SnSb4Se4 (space group P-3m1, no. 164)
functional: optB88-vdW
mean atomic volume: 29 Å^3/atom

Li2ZnF4 (space group C2/m)
functional: DFT (r2SCAN)
elastic shear modulus: 23 GPa
E-modulus: 61 GPa

LaLuSe3 (space group Cmcm, no. 63)
functional: r2SCAN+rVV10
magnetization M: 0.0 μB per atom

HfSnSe (space group P4/nmm), (100) surface
functional: DFT (r2SCAN)
surface energy per unit area: 0.5 J m-2

1T'-TaTe2
functional: vdW-DF3-opt2
magnetization M: 0.0 μB per atom

BaPd3Sn2 (space group P6mm, no. 183)
functional: DFT (r2SCAN)
incompressibility: 85 GPa

ordered FeGa0.25Al0.75 (space group Pmmm, no. 47), (001) surface plane
functional: RPBE
RPBE-calculated oxygen adsorption energy ΔE_O*: -0.613 eV

NpZnGe2 (space group P4/mmm, no. 123)
functional: DFT (r2SCAN)
highest magnetic moment on any atom: 3.43 Bohr magnetons
spontaneous magnetization: 0.00 T
magnitude of the spin polarization at the Fermi level: 0.00 %
E(lowest non-FM order) − E(FM): -101 meV per magnetic atom

Cu17Ag23 (space group P1, no. 1)
functional: DFT (r2SCAN)
mean atomic volume: 15 Å^3/atom

Pb8In15SbO40 (space group Cm, no. 8), (22-1) surface plane
functional: DFT (r2SCAN)
surface energy per unit area: 0.7 J m-2

NiZn15Sn16Sb16As16 (space group P1, no. 1)
functional: r2SCAN+rVV10
mass per unit volume: 5.70 g/cm3
energy relative to the most stable decomposition products: 31 meV/atom
E_coh: 2.94 eV atom⁻¹
electronic density of states at the Fermi level N(EF): 0.00 per eV per atom

Ca2LaGeN (space group P4/mmm, no. 123), neutral N vacancy (V_N)
functional: DFT (r2SCAN)
vacancy-induced change in total magnetic moment: 0.00 Bohr magnetons

Ca2Mg(PO4)2·2H2O (space group P-1, no. 2)
functional: DFT (r2SCAN)
magnetization M: 0.0 μB per atom

Cu16CoGa15Se24S8 (space group P1, no. 1)
functional: DFT (r2SCAN)
magnetization M: 0.0 μB per atom

ScInS3 (space group P21/m, no. 11), (001) surface plane
functional: r2SCAN+rVV10
surface energy per unit area: 0.1 J m-2

Zr2CoAl3 (space group R-3m), (11-23) surface
functional: DFT (r2SCAN)
surface energy per unit area: 1.9 J m-2

CdI2-type SiS2, vanadium dopant on a Si site
functional: the study of a defect (r2SCAN+rVV10, against HSE06's band edges)
mid-gap defect formation energy in the most favourable chemical-potential limit: 0.62 eV

Nb48BeSi15 (space group P1, no. 1), (110) surface plane
functional: DFT (r2SCAN)
surface energy per unit area: 2.2 J m-2

ZnMoN2 (space group P63mc, no. 186), (10-10) surface plane
functional: DFT (r2SCAN)
remark: on (10−10), next to Mo
r²SCAN co-adsorption energy of adjacent H2 fragments: -1.90 eV

CsMo3Cl7 (space group P-31c, no. 163)
functional: r2SCAN+U+rVV10
magnetization M: 0.0 μB per atom

hcp Hf (space group P63/mmc), (21-30) surface
functional: DFT (r2SCAN)
workfunction: 3.4 eV
lab value: Hf (P63/mmc): work function 3.9 eV (commercially pure, 0.2-3% Zr)

KCuTe (space group P63/mmc, no. 194)
functional: r2SCAN+rVV10
mass per unit volume: 4.56 g/cm3
energy relative to the most stable decomposition products: -3 meV/atom
E_coh: 3.20 eV atom⁻¹

Co3Si (space group P63/mmc, no. 194), (10-10) surface plane
functional: DFT (r2SCAN)
workfunction: 4.7 eV

ScPtIn (space group P-62m)
functional: r2SCAN+rVV10
magnetization M: 0.0 μB per atom